With r²SCAN+rVV10, we obtain for HfCp2Cl2 adsorbed on α-cristobalite SiO2(101) with 2.4 OSiMe3 and 2.4 OH per nm² (coverage 0.61 per nm², intact) (remark: distant slab atoms move, so it may depend on the cell's size; one of several forms of this termination) a net QTAIM charge of the adsorbate of 0.03 e and a vacuum level shift upon adsorption of -0.35 eV. With B2GP-PLYP-D3(BJ)//ωB97X-D3(BJ), we obtain for C4H2 → C2H + C2H (gas phase) (parent molecule: butadiyne) (remark: not checked against measurements) a bond strength (BDE, 0 K) of 7.25 eV. With HISS, we obtain for regular network O atom close to the interface of amorphous SiO2 on amorphous InGaZnO4 (1.2 Å into the amorphous InGaZnO4 from interface 2, total charge +1, reaction: O-H → H on another O, sought towards the channel's middle) (remark: one path at one site in one model; not checked against measurements) a forward activation energy of 0.21 eV, an activation energy for the reverse reaction, Ea,r of 0.44 eV and a ΔE = E_final − E_initial of -0.23 eV. Calculations on phosphorus on the oxygen site (PO) in beta-Ga2O3 [C2/m] (charge +2, spin 1/2, on the O site with 3 Ga at a mean 1.91 Å, about C1 symmetry, nucleus: Ga with 3 O at 1.80 to 1.85 Å and 1 P at 2.24 Å, 2.24 Å from the atom with the most spin) with PBEsol on HSE06 geometries (remark: this charge is never the stable one; the isotropic part lacks core polarization) yield an isotropic hyperfine parameter a(⁶⁹Ga) of -31.5 MHz and an axial hyperfine coupling constant b of ⁶⁹Ga (with A∥ = a + 2b) of 2.71 MHz. Calculations on gas-phase ligand exchange between MoOCl4 and Al(CH3)3 to form MoO(CH3)Cl3 and Al(CH3)2Cl with PW6B95-D3(BJ)//ωB97X-D3(BJ) (remark: not checked against measurements) yield a H(TS) − ΣH(isolated starting reactants) at 298 K for step 1 of 2 on the singlet path of -48.8 kJ/mol. Calculations on defective monoclinic HfO2 (P21/c) containing non-charge-compensated O vacancies, 3.12% of O sites (clamping: polar-phase (111) plane at 0% biaxial strain, orientation: lowest in energy for this phase, cell: Hf32O62) with DFT-PBEsol (remark: not checked against measurements; the monoclinic phase is strongly distorted) yield a pseudocubic short-axis length of 5.052 Å, a length of the middle pseudocubic axis of 5.160 Å and a longest cell edge in the pseudocubic setting of 5.364 Å. With r²SCAN+rVV10, we obtain for an adatom of Sn on free-standing monolayer 1T-SnSe2 (remark: depends on the cell's size; a carrier spreads over the cell; not checked against measurements) an E_form of the neutral defect relative to bulk α-Sn of 0.32 eV, an E_form of the neutral defect, Sn-rich of 0.32 eV and an E_form of the neutral defect, Se-rich of 1.43 eV. With DFT-r2SCAN, we obtain for S substituting for Al at the coincidence interface of Al-terminated θ-CuAl2(001) with Ti(0001) (substituting on the most compressed Al site, one solute atom per 1.08 nm², matched at 3:15 surface cells, rotated by 15°, Ti strained by 0.1% and -3.6%) (remark: not checked against measurements; an idealized interface, with no sites tried inside the Ti; the partner has distorted; a lower, rearranged form isn't counted; the host has moments that may be an artifact; the interface was relaxed in a higher electronic state) an energy of the segregated solute minus that of the solute on a substitutional site in bulk CuAl2 of -0.79 eV. Calculations on nitrogen on the oxygen site (NO) in MgO (global-minimum configuration found for each charge state) with DD-r²SCAN (remark: not checked against measurements) yield an acceptor level (0/-) above Ev of 3.73 eV, a pressure coefficient of ε(0/-1) − EV of 11 meV/GPa and a d[EC − ε(0/-1)]/dP of 53 meV/GPa. Calculations on gaseous GeH(GeH3)⁻ (doublet, anion of: (germyl)hydridogermanium) with ωB97X-D3(BJ) yield a Hirshfeld charge of the central Ge atom of -0.45 e, a Hirshfeld charge of the monatomic H ligand on the Ge center of -0.15 e, a Hirshfeld charge on the germyl ligand of -0.40 e, a Hirshfeld spin population on the central Ge atom of 0.83, a Hirshfeld spin population on the terminal H atom bonded to the central Ge of 0.03 and a Hirshfeld spin population on the germyl ligand of 0.14. Calculations on the hydrolysis of the Ge-Ge bond in Ge(GeH3)2(OH)-GeH3 (a cluster model of germanium) in aqueous solution (microsolvated by 3 additional waters, in pure water, direct adduct-free channel) with ωB97M-V/SMD//B3LYP-D4 (remark: this method missed its lab check; in ωB97M-V/SMD it lies below a neighboring minimum, so is no barrier from that side) yield a Gibbs free energy of the second transition state (H transfer) relative to the separated reactants at 25 °C of 122.7 kJ/mol. With ωB97X-D3(BJ), we obtain for gaseous ZnCl(NSi2H6)⁺ (doublet, cation of: chloro(disilylamido)zinc) a net Hirshfeld charge on the Zn atom of 0.68 e, a net Hirshfeld charge on the Cl atom of -0.19 e, a Hirshfeld charge on the disilylamido ligand of 0.51 e, an unpaired spin population on zinc from Hirshfeld analysis of 0.04, an unpaired spin population on chlorine from Hirshfeld analysis of 0.01 and a Hirshfeld spin population on the disilylamido ligand of 0.96. Calculations on O in place of one Si atom in the top plane of the Si/Ti-terminated TiSi(210) surface (axes b < c < a) with rev-vdW-DF2 yield an O height above the topmost atoms of the clean surface of -0.37 Å, an O displacement from the ideal lattice site of 0.76 Å, a distance between O and the closest Ti atom of 1.92 Å, a net Bader charge of O of -1.26 e and a largest shift in a host atom's position of 0.33 Å. With r²SCAN+rVV10//rev-vdW-DF2, we obtain for the reaction CCCCC* → CCC* + C2* on Si-terminated MnP-type RhSi(011) (axes b < a < c) (remark: the same calculation in rev-vdW-DF2 missed its lab check; a much lower path may exist) an activation energy (Ea) relative to the adsorbed reactant state of 2.08 eV. With DD-r²SCAN, we obtain for Ti on Hf's site next to interstitial O in HfO2 [Pca21] (in its lowest form at each charge) (remark: not checked against measurements) a relaxation volume in charge state +2 with the Fermi level at the valence band maximum of 2.3 Å³, a relaxation volume (charge state +2, electron reservoir at the CBM) of 5.9 Å³, a dΔE_f/dε for (001) in-plane biaxial strain (positive in tension), q = +2, εF = 0 at the VBM of -51 meV/% and a strain sensitivity of the charged-state formation energy at the VBM, q = +2, uniaxial tensile stress along [100], signed per unit tensile strain of -60 meV/%. Calculations on an O atom (bonded to 2 In and 2 Zn; 3.56 Å from the defect) at an O vacancy holding two H (charge +2; as one H on metal and a hydroxyl; the missing O was bonded to 2 In and 1 Ga; nearest metals In at 2.1 Å, In at 2.4 Å, Ga at 2.4 Å, Ga at 3.2 Å and Zn at 3.5 Å) in amorphous indium gallium zinc oxide with an atomic ratio of In:Ga:Zn = 3:1:2 with DFT-r2SCAN (remark: such values missed their lab check; a learned potential made the glass; the sign means little, as η is near 1) yield a ¹⁷O QCC (C_Q) of 3.05 MHz and an EFG asymmetry parameter η of 0.94. With DFT-r2SCAN, we obtain for monoclinic (P21/c) ZrO2 with Sr on 6.25% of the cation sites and compensating vacancies on 3.12% of the O sites (clamped to the polar phase's (001) plane at -2% biaxial strain, in its own lowest orientation, one quasi-random Zr30Sr2O62 cell) (remark: not checked against measurements) a pseudocubic short-axis length of 4.977 Å, a length of the middle pseudocubic axis of 5.203 Å and a longest cell edge in the pseudocubic setting of 5.435 Å. With r²SCAN + harmonic transition-state theory, we obtain for oxygen vacancy near the GeO2/Ge(001) interface (0.6 Å into the amorphous GeO2 from interface 1, total charge 0, reaction: Ge-Ge + HF → Ge-F + H-Ge) (remark: one path at one site in one model; the bonds that change differ from those named; may include a change elsewhere in the stack; the products have a lower arrangement; only H's modes are counted, with one too many at the saddle; no tunnelling; not checked against measurements) a factor by which the reverse reaction is faster with hydrogen than with deuterium at 125 °C of 0.8 and a factor by which the reverse reaction is faster with hydrogen than with deuterium at 400 °C of 0.9. With DFT-HSE06, we obtain for an O atom (bonded to 1 H at 1.03 Å and 1 Si at 1.58 Å with an angle of 126°; bonded to the added H; 1.5 Å into the amorphous SiO2 from the interface at the C face (000-1) of 4H-SiC) at interstitial H (charge -1; 0.7 Å into the amorphous SiO2 from the interface at the C face (000-1) of 4H-SiC) in a stack of nitrided SiO2 film on the polar 4H-SiC surfaces (remark: one small model of the interface; the H stays a proton, with its electrons on the stack's own atoms) a ground-state O partial charge from intrinsic atomic orbitals of -0.89 e. Calculations on the RhCp(C2H4)2/H2 thermal ALD process for Rh on Rh(211) (doses: 10 Pa for 2 s then 100 Pa for 10 s, with 5 s purges) with a mean-field microkinetic model on RPBE//rev-vdW-DF2 (worse than guessing on published processes) (remark: this model missed its lab check; every site acts as a step edge in the model; the precursor already loosens a ligand as it lands; the model has no sink for the precursor's carbon, so any that stays limits growth; self-limited growth) yield a net Rh atom uptake per ALD cycle at 200 °C of 0.37 atoms/nm², a net Rh atom uptake per ALD cycle at 300 °C of 0.33 atoms/nm² and a net Rh atom uptake per ALD cycle at 400 °C of 0.29 atoms/nm². Calculations on an O atom (neighbours Ga at 1.83 Å (which has 5 O), Ga at 1.89 Å (4 O), Ga at 1.99 Å (6 O)) in amorphous In-Ga-O with In:Ga = 1:5 (quenched structure 2, no defects) with DFT-r2SCAN (remark: not checked against measurements; a learned potential made the glass) yield an O 1s binding energy shift in the initial-state approximation, relative to the O mean in the pristine film of -0.36 eV. With ωB97X-D3(BJ), we obtain for gaseous GaO2⁻ (singlet, anion of: gallium dioxide) a zero-point energy correction of 0.136 eV. With r²SCAN+rVV10, we obtain for the reaction SiMe3(NMe2) → SiC4H12N* + CH3* (SiMe3(NMe2) = (dimethylamino)trimethylsilane) on bare amorphous Al2O3 surface (1.11 nm² periodic slab model) (remark: not checked against measurements; one patch of a glass that a learned potential made) a ΔE, separated reactants → adsorbed products of -2.55 eV. Calculations on CH3CH2OH(a) → CH3CHOH(a) + H(a) on the Mo(110) facet with rev-vdW-DF2 (remark: this method missed its lab check) yield an activation energy (Ea) relative to the adsorbed reactant state of 0.66 eV and an ETS − E(gas-phase reactant) of -0.27 eV. With r²SCAN+rVV10, we obtain for the etch step (*Si)Si(OH)3 + HF(g) → *SiH + SiF(OH)3(g) (HF breaking the last Si-Si back bond) on (111)-oriented silicon in which every top surface atom carries one H atom (lateral cell size: 1.15 nm²) (remark: its k-points omit Γ, so the gap may be too wide) a slab HOMO energy vs. vacuum before the reaction step of -5.01 eV, a lowest unoccupied level of the slab relative to the vacuum level before reaction of -3.58 eV and a position of the slab's highest occupied electronic level after the step and loss of any gaseous product (vacuum level set to zero) of -5.05 eV. Calculations on the reaction Si(OH)(OtBu)3 → Si(OH)(OtBu)2* + OtBu* (Si(OH)(OtBu)3 = tris(tert-butoxy)(hydroxy)silane) on bare Ru(0001) surface (1.01 nm² periodic slab model) with optB88-vdW//r²SCAN+rVV10 (remark: not checked against measurements) yield a reaction energy before product desorption, relative to the separated reactants, with the surface annealed of -2.22 eV. With r²SCAN+rVV10, we obtain for anatase-phase TiO2 with 2 Bi substituted for Ti and 1 O atom removed in a cell of 8 formula units (lowest in energy of the arrangements tried, relaxed to σij = 0, P-1 space group) (remark: not checked against measurements; the anatase cell is probably only metastable) an average Bi bond length of 2.232 Å, a shortest bond distance involving bismuth of 2.182 Å, an ECN of Bi of 4.7, a maximum displacement d_max of Bi from its ideal site of 0.32 Å, an average Ti bond length of 1.924 Å and a shortest bond distance involving titanium of 1.820 Å. With r²SCAN+rVV10 with PBEsol's Born charges and ε∞, we obtain for SrTiO3 perovskite ((001) film coherently strained by -3% in plane, I4cm, pseudocubic frame with a ≤ b, monodomain at 0 K and fixed strain) (remark: this method missed its lab check; the cell is polar, so this may be a frozen ferroelectric's response; omits the quantum motion that keeps real SrTiO3 non-polar) a mean static relative permittivity of 59.4, a total (electronic + ionic) out-of-plane dielectric constant of 37.0, an a-axis static dielectric constant of 70.6, a static permittivity εb of 70.6 and a c-axis static dielectric constant of 37.0. Calculations on the initial uptake of (cyclopentadienyl)tris(dimethylamido)hafnium after the inhibitor 3-hexyne (100 Pa; a full layer wherever it stays) on clean Cu(111) vs. amorphous SiO2 with 4.1 OH/nm² (precursor gas at 10 Pa) with transition-state theory on rev-vdW-DF2//r²SCAN+rVV10 (no better than guessing on published processes) (remark: this method missed its lab check on sticking probabilities; first steps on ideal surfaces, not a film's selectivity; one patch of a glass that a learned potential made; the slab has a lower form; this approach missed its lab check on selectivity; uptake on Cu(111) is rough) yield a log10 of the ratio of the uptake rate on Cu(111) to that on SiO2 at 150 °C of -1.6, a log10 of the ratio of the uptake rate on Cu(111) to that on SiO2 at 250 °C of -15.8 and a log10 of the ratio of the uptake rate on Cu(111) to that on SiO2 at 350 °C of -3.1. Calculations on Mo3Si(2 1 1) [Pm-3n] (outer planes as cut: Mo2Si2/Mo2/Mo2/Mo2Si2 at depths of 0.0/0.5/1.5/2.0 Å) with rev-vdW-DF2 (remark: not checked against measurements) yield a surface energy σ (at mid-range chemical potentials) of 3.12 J m⁻², a surface energy σ (Si-poor limit) of 3.17 J m⁻² and a surface energy σ (Si-rich limit) of 3.08 J m⁻². Calculations on aluminum on the gallium site (AlGa) in GaSb (neutral, defect concentration 1 × 10²⁰ cm⁻³) with HSE06 (partly with r²SCAN force constants) + T-matrix and Boltzmann transport (remark: the same calculation in r2SCAN missed its lab check) yield a lattice thermal conductivity κL at room temperature for a boundary mean free path of 20 nm of 4.60 W/(m·K), a lattice thermal conductivity κL at room temperature for a boundary mean free path of 100 nm of 10.8 W/(m·K) and a lattice thermal conductivity κL at room temperature for a boundary mean free path of 1000 nm of 23.0 W/(m·K). Calculations on the gas-phase dissociative electron attachment e⁻ + AlH3(NHMe2) → AlH2(NHMe2)⁻ + H with ωB97M-V//ωB97X-D3(BJ) (remark: not checked against measurements) yield a 0 K thermochemical threshold energy of 3.44 eV.